crystal	case	method	Bader net atomic charge of the reacting Ru at the saddle point [e]	Bader net atomic charge of the reacting C at the saddle point [e]	Bader net atomic charge of the reacting H at the saddle point [e]
clean ruthenium (0001) surface	reaction Ti(NMe2)4 → C8H23N4Ti* + H* (by C-H scission; Ti(NMe2)4 = tetrakis(dimethylamido)titanium) at a full inhibitor layer of acetylacetone (enol) (bound by Hacac → C5H7O2* + ½ H2; 2.5 per nm²), less one molecule per cell,, 1.57 nm² surface unit cell	r2SCAN+rVV10	0.06	0.35	-0.16